formula & symmetry & method & elastic constant C11 [GPa] & elastic constant C12 [GPa] & elastic constant C13 [GPa] & elastic constant C33 [GPa] & elastic constant C44 [GPa] & elastic constant C66 [GPa] \\
\hline
Al3MgSr & No. 119 & r2SCAN & 93.0 & 29.9 & 25.7 & 115 & 49.0 & 38.7 \\